DFT results

| Formula | Symmetry | Case | Method | Remark | Result |
|---|---|---|---|---|---|
| (10$\bar{1}$0)-oriented β-Si$_3$N$_4$ covered by NH$_2$ and NH species at respective areal densities of 4.5 and 4.5 per nm² | - | etch step (*N)2Si(OH)2 + H2O(g) + H2O(g) → (*N)Si(OH)3 + *NH + H2O(g) (H2O breaking the Si-N back bond, with a second H2O as the proton's relay; once the site has reacted with 1 H2O), lateral cell size: 1.32 nm² | r2SCAN+rVV10 | this method missed its lab check on barriers | E$_a$ (from the adsorbed state) 2.57 eV; E$_{TS}$ (relative to separated reactants) 1.12 eV; reverse barrier height measured from the adsorbed product state 1.95 eV |
| Mg on the Cu site at the (112)[1$\bar{1}$0] symmetric tilt grain boundary in θ-CuAl$_2$ | - | Γ = 1/0.83 atoms/nm² | DFT (PBEsol) | not checked against measurements; the fracture surfaces are metastable | Rice-Wang change in work of separation per solute atom, solute left in its as-cleaved position (negative if embrittling) -0.61 eV |
| S_Co at the CSL interface between B20-type CoSi(001) and WC-type TaN(0001) with Ta termination of the TaN | - | on the highest-compression Co site, 1 solute per 1.54 nm², 8:21 surface-cell ratio, 0° in-plane rotation, TaN under -0.5% and -1.5% strain | r2SCAN meta-GGA | not checked against measurements; an idealized interface, with no sites tried inside the TaN; r2SCAN probably overstates its magnetism; the host has moments that may be an artifact; the interface was relaxed in a higher electronic state; the solute relaxes over 1 Å off that site | bulk-to-segregation-site energy difference for the solute, substitutional in bulk CoSi as reference (negative = exothermic segregation) -1.28 eV |
| the gas-phase abstraction Rh(EtCp)(chd) + Br → Rh(cyclo[C(CHCH3)CHCHCHCH])(chd) + HBr | - | chd: 1,3-cyclohexadiene | transition-state theory with Eckart tunneling on PW6B95-D3(BJ)//ωB97X-D3(BJ) | not checked against measurements; overstated, as the saddle lies below the reactants | log10 rate constant (cm3 molecule-1 s-1, 100 °C, high-P limit) -9.6; log10 rate constant (cm3 molecule-1 s-1, 200 °C, high-P limit) -9.6; log10 rate constant (cm3 molecule-1 s-1, 300 °C, high-P limit) -9.8; log10 rate constant (cm3 molecule-1 s-1, 400 °C, high-P limit) -10.0 |
| Ta$_2$AlC | P6$_3$/mmc | diffusion of interstitial Os | optB86b-vdW on r2SCAN geometries | not checked against measurements | migration energy in the (001) plane 0.62 eV; upper limit on the migration energy for diffusion in all three dimensions 6.83 eV; formation energy of the highest transition state for Os migration, referenced to bulk Os 2.31 eV |
| orthorhombic Hf0.5Zr0.5O2(100) on amorphous SiO2 | - | Zr atom (bonded to 1 H at 1.90 Å and 6 O at 2.16 to 2.30 Å; bonded to the added H; 1.3 Å into the orthorhombic Hf0.5Zr0.5O2 from the interface) at an O vacancy with added 2 H (charge -2; 0.1 Å into the amorphous SiO2 from the interface) in a stack | HSE06 ΔSCF | atoms' shifts narrowly missed their lab check; one small model of the interface; the alloy is an ordered stand-in | chemical shift of the Zr 3d line relative to its mean in defect-free orthorhombic Hf$_{0.5}$Zr$_{0.5}$O$_2$ -2.09 eV |
| ordered Hf$_{0.5}$Zr$_{0.5}$O$_2$ | Cmmm | Cu$_\text{Zr}$ | r2SCAN with HSE06 band edges | less sure for a partly filled d or f shell; the host's gap may be too narrow; this method missed its lab check | (2+/1-) level relative to the valence band maximum 0.53 eV; (2+/1-) level's depth below the conduction band minimum 4.77 eV; (1-/2-) level relative to the valence band maximum 1.95 eV; (1-/2-) level's depth below the conduction band minimum 3.35 eV; (2-/3-) level relative to the valence band maximum 3.71 eV; (2-/3-) level's depth below the conduction band minimum 1.59 eV |
| Ni at the Σ13 (431)[-111] symmetric tilt grain boundary in bcc Mo | - | substituting on the most compressed Mo site, one solute atom per 1.01 nm² | r2SCAN meta-GGA | this method missed its lab check | E$_{seg}$ vs. substitutional solute in bulk Mo (E$_{seg}$ < 0: segregation favored) -1.06 eV |
| CoAl | Pm$\bar{3}$m | unsupported Ø 1.74 nm nanowire with [110] axial orientation, made, 84 atoms per unit cell, composition Al$_{42}$Co$_{42}$ | RPBE on rescaled PBEsol geometries | - | electronic density of states at the Fermi energy, N(E$_F$) 0.519 states/(eV atom) |
| H_i point defect near the interface of a-HfO$_2$ on a-SiO$_2$ | - | 0.8 Å inside a-HfO$_2$ from interface 1, coordinated by 1 O (q = +1) or 2 Hf (q = -1), E$_F$ = E$_V$ of a-HfO$_2$, H$_2$ molecule reference | r2SCAN meta-GGA | one site in one model; the H stays a proton, with its electrons on the stack's own atoms; not checked against measurements | formation energy for a defect charge of 0 1.91 eV |
| rutile SnO$_2$ | - | Hg$_\text{Sn}$, charge 0, spin 1, about D2h symmetry, nucleus: Sn with 6 O at 2.04 to 2.07 Å, 3.23 Å from the atom with the most spin, mean of 2 alike | DD-PBE0 on HSE06 geometries | - | atomic spin population (Voronoi partitioning) -0.003 electrons |
| single Ir impurity in phosphosilicate glass at 1 P : 8 Si | - | averaged over the lowest-energy site in each cell | r2SCAN meta-GGA | not checked against measurements; the glass is a bond-switching model | (2+/1+) level relative to the valence band maximum 1.34 eV; (1+/0) level relative to the valence band maximum 1.87 eV; (0/1-) level relative to the valence band maximum 4.19 eV |
| alpha-Al$_2$O$_3$ | - | (H$_\text{i}$–F$_\text{O}$) defect complex, spin magnetic moments of 1 and 0 μB in charge states +1 and 0, respectively | r2SCAN + one-dimensional multiphonon theory with HSE06 coupling | one charge is never the lowest (negative U); one vibration describes it poorly; from an extrapolated curve; such values missed their lab check badly, and real capture can be far faster | direct non-radiative multiphonon capture cross-section for holes at 300 K, defect initially in charge state 0 1.6e-16 cm² |
| Ru | P63/mmc | randomly placed Co atoms on Ru sites, 12.0 per 100 lattice sites, begun with parallel moments | r2SCAN on PBEsol geometries | this functional tends to overestimate metals' moments | electronic density of states at the Fermi energy, N(E$_F$) 0.85 states/(eV atom) |
| product adduct Nb(N(CH$_3$)$_2$)4(NH$_2$NH)···HN(CH$_3$)$_2$ of the gas-phase protolysis of Nb(N(CH$_3$)$_2$)5 by N$_2$H$_4$ | - | singlet state | ωB97X-D3(BJ) | - | H–N separation for the bond created by the reaction 1.03 Å; MBO of the H–N bond that forms in the reaction 0.90 |
| IrSi | Pnma | diffusion of interstitial F, in its stable configuration F displaces Si and occupies its site, at the highest-energy transition state for 3D diffusion, F coordinated by 2 Si and 3 Ir | r2SCAN meta-GGA | - | net Bader charge of fluorine -0.84 e; F Bader volume 8.6 Å³ |